Computed values

| Formula | Case | Theory | Remark | Result |
|---|---|---|---|---|
| V_O near the a-SiO2/1L-MoS2 interface | site in the amorphous SiO2 film, 5.1 Å off interface 1, CN = 2 (Si) | r²SCAN+rVV10 | one site in one model; one charge is only metastable; the same calculation in HSE06 missed its lab check | defect level (+1/0) above the valence band edge of monolayer MoS2 -0.64 eV |
| S vacancy plus Cl close to the interface between amorphous Al2O3 and a MoS2 monolayer | d = 1.5 Å from interface 1 into ML MoS2 | HISS | one site in one model; the same calculation in HSE06 missed its lab check | defect level (+1/0) above the valence band edge of monolayer MoS2 1.40 eV; defect level (0/-1) above the valence band edge of monolayer MoS2 1.92 eV |
| O vacancy with 2 N in place of 2 O beside it near the interface of amorphous HfO2 on monolayer MoS2 | z = 1.1 Å into amorphous HfO2, with z = 0 at interface 1 | r²SCAN+rVV10 | one site in one model; one charge is only metastable; involves a charge at which two N have bonded as N2 or its anion; the defect moves or rebonds away from this site; includes a wider rearrangement of the stack; the same calculation in HSE06 missed its lab check | defect level (+3/+2) above the valence band edge of monolayer MoS2 2.02 eV; defect level (+2/+1) above the valence band edge of monolayer MoS2 1.85 eV |